At the LDA level, a Pt2PdGe4(11-20) slab in R-3m (9.9 Å film) shows a density of states within about 0.2 eV of the Fermi level of 0.415 states/eV per atom.
At the HSE12s level, the (311) surface of Ta in Im-3m (6.4 Å film) shows a density of states within about 0.2 eV of the Fermi level of 0.943 states/eV per atom.
At the MGGAC level, a CaNi4Si2(1 0 1) slab in I4/mcm (7.6 Å film) shows a density of states within about 0.2 eV of the Fermi level of 0.556 states/eV per atom.
According to HSE06, a Zr2B(11-20) slab in R3m (6.3 Å film) (remark: doubtful: the cells may differ in a second way, such as a distortion that only some of them made, so their differences needn't come from the stated change) has a density of states within about 0.2 eV of the Fermi level of 0.655 states/eV per atom.
According to PBEsol, a PdPt2NiGe2(11-20) slab in P3m1 (8.0 Å film) has a density of states within about 0.2 eV of the Fermi level of 0.609 states/eV per atom.
According to LDA, a B19 WIr(0 0 1) slab (14.4 Å film) has a density of states within about 0.2 eV of the Fermi level of 0.805 states/eV per atom.
At the r2SCAN+SOC level, an AgCu5(1 1 0) slab in P4/mmm (5.6 Å film) shows a density of states within about 0.2 eV of the Fermi level of 0.373 states/eV per atom.
At the LDA level, a TaCo8(1 0 1) slab in I4/mmm (9.6 Å film) shows a density of states within about 0.2 eV of the Fermi level of 1.350 states/eV per atom, a spin polarisation near the Fermi level of -60.63 % and a largest spin moment on one atom of 1.635 μB.
At the TASK level, alpha-Ti in P63/mmc shows a density of states within about 0.2 eV of the Fermi level of 0.788 states/eV per atom and a mean Fermi velocity of 3.546 10⁵ m/s.
According to HSE06, a ThAsS(1 0 0) slab in P4/nmm (9.9 Å film) has a density of states within about 0.2 eV of the Fermi level of 0.267 states/eV per atom.
According to HSE03, a Ta4Mo3(0001) slab in R-3m (13.1 Å film) has a density of states within about 0.2 eV of the Fermi level of 0.765 states/eV per atom.
According to LDA, CoAgAl2 in I-4m2 has a density of states within about 0.2 eV of the Fermi level of 0.406 states/eV per atom and a mean Fermi velocity of 4.761 10⁵ m/s.
According to PBEsol, a thin film exposing the (101) face of AuCu8 (about 10 Å thick ({311} on the underlying cubic axes)) has a density of states within about 0.2 eV of the Fermi level of 0.330 states/eV per atom.
At the r2SCAN-L level, MoNi2Cu in P4/mmm shows a density of states within about 0.2 eV of the Fermi level of 0.744 states/eV per atom and a mean Fermi velocity of 3.665 10⁵ m/s.
According to r²SCAN, a Hf2CrIn(1 1 0) slab in P4/mmm (11.5 Å film) has a density of states within about 0.2 eV of the Fermi level of 0.587 states/eV per atom, a spin polarisation near the Fermi level of -31.44 % and a largest spin moment on one atom of 3.433 μB.
According to PBEsol, a HfRuCoAl(1 1 0) slab in F-43m (6.5 Å film) has a density of states within about 0.2 eV of the Fermi level of 0.757 states/eV per atom.